Task: estimate the r2SCAN+rVV10 shifted to the HSE06 gap result for monoclinic C$_4$H$_{16}$ClN$_8$NpO$_6$ (C2/c).
Answer: n$_∞$ 1.61, clamped-ion dielectric permittivity ε(∞) 2.61, RI at 589 nm 1.63, optical birefringence (λ → ∞) 0.096, birefringence Δn at 589 nm 0.098 and Abbe number (ν$_d$) 61

Task: estimate the r2SCAN result for Zr4Co3Al16 (P4/mmm).
Answer: average partial charge on zirconium by Bader partitioning 1.07 e, average partial charge on cobalt by Bader partitioning -3.79 e and average partial charge on aluminum by Bader partitioning 0.45 e

Task: estimate the r2SCAN+rVV10 result for monoclinic IrNb$_2$S$_6$ (C2/m).
Answer: D(E$_F$) with spin-orbit interaction 0.16 per eV per atom and E$_{coh}$ (SOC) 5.23 eV per atom

Task: estimate the r2SCAN+rVV10 result for triclinic C$_8$H$_8$ClCuN$_2$ (P$\bar{1}$).
Answer: DOS effective mass m$_d$* of the conduction band 10 m_0, N$_c$ at 300 K 8.3e+20 cm⁻³, splitting between the lowest and second-lowest conduction bands 0.00 eV, effective mass of a hole (m*$_h$) 3.7 m_0, density-of-states mass m$_d$* for holes 8.4 m_0 and 300 K effective density of valence-band states N$_V$ 6.1e+20 cm⁻³

Task: estimate the r2SCAN result for SrCu2Si (Cmcm).
Answer: plasma energy 5.05 eV, v$_F$,rms 6.44 ×10⁵ m/s, ρ$_0$ × λ 13.1 ×10⁻¹⁶ Ω m², lowest plasma frequency ω$_p$ 4.45 eV, largest intraband plasma frequency 5.37 eV and electrical resistivity times electron mean free path (ρ·λ) for transport along the best axis 11.3 ×10⁻¹⁶ Ω m²

Task: estimate the HSE06 result for BaPb2Ti2O7 (R32).
Answer: calculated energy gap 4.25 eV

Q: What does r2SCAN give for tetragonal Am$_2$BeSi$_2$O$_7$ (P$\bar{4}$2$_1$m)?
A: The DOS effective mass m$_d$* of the conduction band is 0.35 m_0, the N$_c$ at 300 K is 5.1e+18 cm⁻³, the energy difference from the first conduction band to the next with the same spin is 0.91 eV, the separation between the spin-up and spin-down conduction band minima is 0.36 eV, the density-of-states mass m$_d$* for holes is 15 m_0 and the 300 K effective density of valence-band states N$_V$ is 1.5e+21 cm⁻³.

Q: What does r2SCAN give for hexagonal Co$_6$HfAs$_4$ (P$\bar{6}$m2)?
A: The D(E$_F$) with spin-orbit interaction is 0.33 per eV per atom.

Q: What does r2SCAN+U give for CrSnF4 (C2/c)?
A: The fluorine 2p occupation number per atom is 5.6 and the occupied F 2p band centre relative to the VBM is -6.13 eV.

Task: estimate the r2SCAN+U result for hexagonal VMnRbO$_4$ (P6$_3$).
Answer: E$_f$ -2.34 eV per atom

Q: What does r2SCAN give for Sr2CuNpS5 (Cmc21)?
A: The shortest Cu–S bond length is 2.25 Å, the shortest Np–S bond length is 2.56 Å and the shortest Sr–S bond length is 2.92 Å.

Q: What does r2SCAN+U give for orthorhombic CaNi$_2$O$_5$ (Pmmn)?
A: The DOS effective mass m$_d$* of the conduction band is 1.7 m_0, the N$_c$ at 300 K is 5.6e+19 cm⁻³, the energy difference from the first conduction band to the next with the same spin is 0.07 eV, the effective mass of a hole (m*$_h$) is 1.8 m_0, the density-of-states mass m$_d$* for holes is 4.2 m_0 and the 300 K effective density of valence-band states N$_V$ is 2.1e+20 cm⁻³.